At the TASK level, Hf-site In near the a-HfO2/a-InGaZnO4 interface (at a depth of 2.1 Å in amorphous HfO2 from interface 1, 7-fold coordinated by O) (remark: one site in one model; involves a charge at which the stack's own anions bond to each other; the same calculation in HSE06 missed its lab check) shows a U_eff (q = 0) of -0.16 eV.
According to TASK, Ga vacancy near the pseudomorphic Al0.5Ga0.5N/GaN(0001) interface (Al0.5Ga0.5N side of interface 2, which is the N-polar (000-1) face of GaN, 1.0 Å in, 4 N nearest neighbours) (remark: one site in one model; the defect moves or rebonds away from this site; a broken-symmetry spin state; the same calculation in HSE06 missed its lab check) has a U_eff (q = +2) of -1.08 eV and a U_eff (q = +1) of 0.61 eV.
According to HSE06, a silicon monovacancy near the interface of Al2O3 with the (001) face of silicon (8.6 Å into the Si from interface 2, the lower (001) face of Si against Al2O3, at a site bonded to 4 Si) (remark: one site in one model; a nearby site is lower; a lower state of another sort isn't counted; not converged with the cell's size; a broken-symmetry spin state; this method missed its lab check) has a U_eff (q = -1) of 0.21 eV.
According to HSE06, an Al vacancy near the interface of Si3N4 on the polar faces of Al0.25Ga0.75N (5.8 Å into the Al0.25Ga0.75N from interface 1, the metal face, (0001), of Al0.25Ga0.75N against Si3N4, at a site bonded to 4 N) (remark: one site in one model; the defect moves or rebonds away from this site; this method missed its lab check) has a U_eff (q = +3) of 1.09 eV, a U_eff (q = +2) of -0.16 eV, a U_eff (q = +1) of 0.02 eV and a U_eff (q = 0) of 0.45 eV.
At the r2SCAN level, interstitial silicon near the interface of SiO2 on Si3N4 (depth 6.6 Å in amorphous Si3N4 measured from interface 2, 4 N bonds in the +4 charge state, 1 H + 2 N + 1 Si bonds in the -2 charge state) (remark: one site in one model; includes a wider rearrangement of the stack; its rebonding leaves an atom further out short of a bond; the defect moves or rebonds away from this site; not converged with the cell's size; the same calculation in HSE06 missed its lab check) shows a U_eff (q = +3) of -0.60 eV.
According to HISS, near-interface O vacancy in HfO2/GaAs(110) (interface 1 (upper GaAs(110) against HfO2) + 5.4 Å into a-HfO2, site with 3 bonded Hf) (remark: one site in one model; not converged with the cell's size; a lower structure may be missing; the same calculation in HSE06 missed its lab check) has a U_eff (q = +1) of -0.14 eV.
At the r2SCAN level, N on O's site near the interface of Al2O3 on Al0.25Ga0.75N(0001) (0.7 Å into the amorphous Al2O3 from interface 1, the Ga face, (0001), of Al0.25Ga0.75N against Al2O3, at a site bonded to 2 Al + 1 Ga) (remark: one site in one model; a lower electronic state wasn't relaxed; the same calculation in HSE06 missed its lab check) shows a U_eff (q = +2) of 0.34 eV.
At the HSE06 level, an interstitial Fe atom close to the interface between SiO2 and Si(001) (model no. 2) (1.5 Å into the Si from interface 1, bonded to 4 O at charge +2, bonded to 6 Si at charge -2) (remark: one site in one model; includes a wider rearrangement of the stack; the defect moves or rebonds away from this site; a charge may be bound only by the small cell) shows a U_eff (q = 0) of 0.68 eV.
At the HISS level, N on O's site near the interface of amorphous SiO2 on amorphous InGaZnO4 (0.8 Å into the amorphous InGaZnO4 from interface 1, at a site bonded to 1 Ga + 1 In + 1 Si) (remark: one site in one model; includes a wider rearrangement of the stack; not converged with the cell's size; the same calculation in HSE06 missed its lab check) shows a U_eff (q = +2) of -0.37 eV and a U_eff (q = +1) of -0.48 eV.
At the HISS level, V_Ge near the SiO2/Si0.5Ge0.5(001) interface with Si0.5Ge0.5 coherently strained to Si (3.3 Å into Si0.5Ge0.5 from interface no. 2, site having 2 Ge and 2 Si atoms as bonding partners) (remark: one site in one model; a nearby site is lower; a lower state of another sort isn't counted; includes a wider rearrangement of the stack; its rebonding leaves an atom further out short of a bond; not converged with the cell's size; the same calculation in HSE06 missed its lab check) shows a U_eff (q = -1) of 1.34 eV.
According to HISS, interstitial O near the interface of orthorhombic Hf0.5Zr0.5O2(100) on amorphous SiO2 (4.4 Å into the amorphous SiO2 from interface 1, bonded to 2 Si at charge 0, bonded to 2 Si at charge -2) (remark: one site in one model; the defect moves or rebonds away from this site; not converged with the cell's size; its depth differs with its charge; the same calculation in HSE06 missed its lab check) has a U_eff (q = -1) of 1.84 eV.
According to HISS, interstitial O near the interface of amorphous ZrO2 on amorphous Al2O3 (4.9 Å into the amorphous Al2O3 from interface 1, bonded to 2 Al + 1 O at charge +2, bonded to 4 Al at charge -2) (remark: one site in one model; not converged with the cell's size; the same calculation in HSE06 missed its lab check) has a U_eff (q = +1) of 1.02 eV.
According to TASK, V_Ga near the HfO2/(0001)-oriented GaN interface (3.5 Å deep in GaN from interface 1, the Ga-polar (0001) face of GaN in contact with HfO2, 4-fold N coordinated) (remark: one site in one model; the same calculation in HSE06 missed its lab check) has a U_eff (q = -2) of 0.52 eV.
According to HSE06, the indium vacancy (V_In) close to the interface of arsenic-terminated In0.5Ga0.5As(001) with Al2O3 (interface 2 (lower, As-terminated In0.5Ga0.5As (001) vs Al2O3), 5.4 Å into In0.5Ga0.5As, site with 4 As bonds) (remark: one site in one model; this method missed its lab check) has a U_eff (q = -1) of 1.00 eV and a U_eff (q = -2) of -0.35 eV.
At the DD-PBE0 level, O at an interstitial site in amorphous In-Ga oxide (In:Ga = 1:5 at. ratio) (where, in charge state 0, a peroxide bond joins an O lying 1.97 and 2.01 Å from two Ga atoms to an O lying 1.95 Å from Ga and 2.23 Å from In) (remark: a learned potential made the glass; not checked against measurements, and a related check on crystals missed; a single hole may be bound too weakly; one site in one model) shows an effective correlation energy U of -1.19 eV.
At the HSE06+D3(BJ) level, V_O near the a-Al2O3/1L-WSe2 interface (at a depth of 3.8 Å in amorphous Al2O3 from interface 2, 3-fold coordinated by Al) (remark: one site in one model; a nearby site is lower; a lower state of another sort isn't counted; not converged with the cell's size; a lower structure may be missing; this method missed its lab check) shows a U_eff (q = +1) of -0.80 eV.